First-principles data

We ran rev-vdW-DF2 on CsSrI3 (P4/mmm) and found that its average volume per atom is 46.8 Å3/atom.